LaPSe (Pnma), (010) surface, 11.6 Å film by PET-OMAD-S (machine-learned potential) -> E_surf 0.74 J m⁻²
Sr4PbS5 (I4/mmm), (100) slab, 4.2 Å thick by HSE06 -> E_surf 0.62 J m⁻²
AuAg3 (Cmcm), (001) slab, 9.4 Å thick by PET-OMat-S (machine-learned potential) -> E_surf 0.70 J m⁻²
scandium sesquiselenide (Fddd), (001) slab, 22.8 Å thick by r²SCAN+D3(BJ) (remark: doubtful: it includes the strain energy of another functional's geometry) -> E_surf 0.65 J m⁻²